Task: estimate the r2SCAN+U result for monoclinic K2CoCl2F4 [C2/m].
Answer: electron effective mass 4.30 m₀

Q: What does r²SCAN give for orthorhombic Ba3CrN4 [Pbca]?
A: The electron effective mass is 1.10 m₀.

Q: What does r²SCAN give for rhombohedral BaSrCr2O8 [R-3]?
A: The electron effective mass is 11.00 m₀.

Task: estimate the r2SCAN+rVV10 result for CsScP2Se3S4 [C2].
Answer: electron effective mass 0.69 m₀

Q: What does r2SCAN+rVV10 give for monoclinic C11H14BrNO3 [P21]?
A: The electron effective mass is 14.00 m₀.

Task: estimate the r²SCAN result for K3LiAs2O7 [C2221].
Answer: electron effective mass 0.55 m₀

Q: What does r2SCAN+rVV10 give for monoclinic Ba3B2Se6 [C2/m]?
A: The electron effective mass is 1.10 m₀.

Q: What does r2SCAN+rVV10 give for orthorhombic MgSe [Pmmn]?
A: The electron effective mass is 0.24 m₀.